## two-step thermal ALD of PtSi on the Si termination of PtSi(011) (axis convention b < a < c) with the PtCl2(CO)2 half-cycle followed by the Si3H8 half-cycle, doses: 10 Pa for 2 s then 100 Pa for 10 s, with 5 s purges
a mean-field microkinetic model on optB88-vdW//rev-vdW-DF2 (worse than guessing on published processes) results
remark: this model missed its lab check; growth from the precursor alone may be false; the model has no sink for the precursor's carbon, so any that stays limits growth; some by-products' volatility is assumed; saturation is unsure, as dense layers rebuild the surface; no growth of PtSi, with solid SiC favoured; that may be false, as this functional puts deposition too far uphill
net per-cycle Pt growth at 200 °C: 0.068 atoms/nm²
net per-cycle Si growth at 200 °C: 0.068 atoms/nm²